Computed values

## NH3 adsorbed on the (111) surface of rhodium precovered with 1.3 hfac per nm², 1.57 nm² cell, hfac: hexafluoroacetylacetonate
rev-vdW-DF2 results
q_Bader(ads): 0.26 e
ΔΦ_ads: -0.33 eV
highest adsorbate normal-mode frequency (harmonic approximation): 3426 cm-1